With RPBE, we obtain for gallium oxide (Ga₂O₃) [No. 167] (corundum-type structure, in tension along [0001], other stresses relaxed) a true tensile stress (at 1% tensile strain) of 2.60 GPa, a true tensile stress (at 2.5% tensile strain) of 6.48 GPa, a true tensile stress (at 5% tensile strain) of 12.9 GPa, a true tensile stress (at 7.5% tensile strain) of 19.0 GPa and a true tensile stress (at 10% tensile strain) of 24.8 GPa.